DFT results

r²SCAN predicts that orthorhombic zirconium molybdenum silicide ZrMoSi in Pnma, No. 62 has an average DOS within approximately ±0.4 eV of the Fermi level of 0.436 states/eV per atom.
WC gives Pd incorporated on the Ru sublattice (Pd_Ru) (8-fold site) in tetragonal tungsten ruthenium silicide WRu₅Si₄ in P4/mmm, No. 123 (20% Pd) (remark: doubtful) an average DOS within approximately ±0.4 eV of the Fermi level of 0.387 states/eV per atom.
HSEsol predicts that Ca incorporated on the Ba sublattice (Ca_Ba) (site 1 of 2) in orthorhombic barium lanthanum telluride Ba₃LaTe₄ in Cmmm, No. 65 (1 in 12) has an average DOS within approximately ±0.4 eV of the Fermi level of 0.282 states/eV per atom.
r²SCAN gives a neutral Ir-on-Ta antisite defect (Ir_Ta) in tetragonal tantalum iridium boride Ta₂IrB₂ in P4/mbm, No. 127 (30-atom cell) an average DOS within approximately ±0.4 eV of the Fermi level of 0.406 states/eV per atom.
r²SCAN predicts that Cu incorporated on the Pd sublattice (Cu_Pd) in tetragonal calcium palladium ruthenium germanide CaPdRuGe₂ in I4̄m2, No. 119 (1 in 5) has an average DOS within approximately ±0.4 eV of the Fermi level of 0.419 states/eV per atom.
BEEF-vdW gives tetragonal TiPd₄ intermetallic in I4/m, No. 87 an average DOS within approximately ±0.4 eV of the Fermi level of 0.873 states/eV per atom.
GGA-PBEsol predicts that monoclinic niobium titanium carbide Nb₂Ti₃C₅ in C2/m, No. 12 has an average DOS within approximately ±0.4 eV of the Fermi level of 0.288 states/eV per atom.
GGA-PBEsol predicts that cubic manganese cobalt silicide Mn₃CoSi in P2₁3, No. 198 has an average DOS within approximately ±0.4 eV of the Fermi level of 1.169 states/eV per atom, a spin polarization near EF of 11.03 %, a Voigt–Reuss–Hill shear modulus of 125.2 GPa, a Young's modulus (Voigt–Reuss–Hill average) of 322.5 GPa, a second-order elastic constant C11 of 413.9 GPa and a second-order elastic constant C12 of 173.7 GPa.
r2SCAN+SOC predicts that vanadium incorporated on the Mo sublattice in cubic TaNbMoCr intermetallic in F4̄3m, No. 216 (1 in 8) has an average DOS within approximately ±0.4 eV of the Fermi level of 0.966 states/eV per atom.
LAK gives antiperovskite SnYb₃O an average DOS within approximately ±0.4 eV of the Fermi level of 0.053 states/eV per atom.
GGA-PBEsol gives the neutral As vacancy (V_As) (6-fold site) in hexagonal calcium rhodium arsenide CaRh₆As₄ in P6̄m2, No. 187 (33-atom cell) an average DOS within approximately ±0.4 eV of the Fermi level of 0.476 states/eV per atom.
r2SCAN+SOC predicts that In incorporated on the Zn sublattice (In_Zn) in tetragonal HfZnAl₂ intermetallic in P4/mmm, No. 123 (1 in 8) has an average DOS within approximately ±0.4 eV of the Fermi level of 0.242 states/eV per atom.
WC predicts that a neutral Rh-on-Ti antisite defect (Rh_Ti) in tetragonal TiRhCu₂ intermetallic in P4/mmm, No. 123 (32-atom cell) has an average DOS within approximately ±0.4 eV of the Fermi level of 0.840 states/eV per atom.
HISS gives orthorhombic Sc₅Si₂Sb in Fmmm, No. 69 an average DOS within approximately ±0.4 eV of the Fermi level of 0.827 states/eV per atom.
r²SCAN gives tetragonal calcium lanthanum telluride CaLa₄Te₅ in I4/m, No. 87 an average DOS within approximately ±0.4 eV of the Fermi level of 0.597 states/eV per atom.
r2SCAN+SOC predicts that Bi incorporated on the Te sublattice (Bi_Te) (site 1 of 4) in trigonal zirconium tantalum niobium telluride Zr₂TaNbTe₈ in P3̄m1, No. 164 (1 in 24) has an average DOS within approximately ±0.4 eV of the Fermi level of 0.490 states/eV per atom.
r²SCAN gives a neutral Zn-on-Ga antisite defect (Zn_Ga) in rhombohedral Zn₃Ga₃Al intermetallic in R3̄, No. 148 (28-atom cell) an average DOS within approximately ±0.4 eV of the Fermi level of 0.271 states/eV per atom.
r2SCAN+rVV10 predicts that BaFeRhP2 in I-4m2 has an average DOS within approximately ±0.4 eV of the Fermi level of 0.437 states/eV per atom.
rev-vdW-DF2 predicts that Ca4RhPd3 in P4/mmm has an average DOS within approximately ±0.4 eV of the Fermi level of 0.405 states/eV per atom.
HSE predicts that a neutral Al vacancy in Zn3Al in P4/mmm (32-atom cell) has an average DOS within approximately ±0.4 eV of the Fermi level of 0.242 states/eV per atom.
r²SCAN gives the neutral Bi vacancy (V_Bi) in monoclinic Au₃InSbBi in P2₁/m, No. 11 (24-atom cell) an average DOS within approximately ±0.4 eV of the Fermi level of 0.389 states/eV per atom.
OFR2 predicts that trigonal Ru₃IrCo₃ intermetallic in P3m1, No. 156 has an average DOS within approximately ±0.4 eV of the Fermi level of 1.055 states/eV per atom, a spin polarization near EF of -13.95 % and a largest atomic spin magnetic moment of 1.772 Bohr magnetons.
MS-B86bl gives Pb substituting for Sb in Y6FeSb2 in P-62m (1 in 6) an average DOS within approximately ±0.4 eV of the Fermi level of 0.939 states/eV per atom, a spin polarization near EF of 10.60 %, a cell spin magnetic moment of 0.393 Bohr magnetons and a largest atomic spin magnetic moment of 2.067 Bohr magnetons.
GGA-PBEsol predicts that a neutral Ta-on-Hf antisite defect (Ta_Hf) (3-fold site) in rhombohedral hafnium tantalum carbide Hf₂Ta₂C₃ in R3m, No. 160 (28-atom cell) (remark: doubtful: the average over energy may be far from the value at the Fermi level itself, and can even change the other way) has an average DOS within approximately ±0.4 eV of the Fermi level of 0.421 states/eV per atom.
GGA-PBEsol predicts that tetragonal niobium carbide Nb₄C₅ in I4/m, No. 87 has an average DOS within approximately ±0.4 eV of the Fermi level of 0.412 states/eV per atom.
HSE gives TaCr2 in Fd-3m an average DOS within approximately ±0.4 eV of the Fermi level of 0.643 states/eV per atom.
SOGGA gives orthorhombic titanium silicide Ti₁₃Si₃ in Pmm2, No. 25 an average DOS within approximately ±0.4 eV of the Fermi level of 1.080 states/eV per atom.
rVV10 gives tetragonal PtNi₂Cu₃Al₆ intermetallic in I4mm, No. 107 an average DOS within approximately ±0.4 eV of the Fermi level of 0.271 states/eV per atom.
HSE predicts that a neutral V-on-Mo antisite (next to 8 Mo) in VMo6 in R-3m (28-atom cell) has an average DOS within approximately ±0.4 eV of the Fermi level of 0.410 states/eV per atom.
LDA predicts that trigonal hafnium molybdenum germanide Hf₅Mo₅Ge₆ in P321, No. 150 has an average DOS within approximately ±0.4 eV of the Fermi level of 0.687 states/eV per atom.
GGA-PBEsol predicts that Fe incorporated on the Ta sublattice (Fe_Ta) in rock salt tantalum(IV) carbide in Fm3̄m, No. 225 (1 in 16) has an average DOS within approximately ±0.4 eV of the Fermi level of 0.382 states/eV per atom, a spin polarization near EF of 3.42 % and a largest atomic spin magnetic moment of 2.439 Bohr magnetons.
MS-B86bl predicts that a neutral Rh-on-Sc antisite defect (Rh_Sc) (site 1 of 2) in tetragonal Sc₂Rh₄ZnGa intermetallic in P4/mmm, No. 123 (32-atom cell) has an average DOS within approximately ±0.4 eV of the Fermi level of 0.372 states/eV per atom.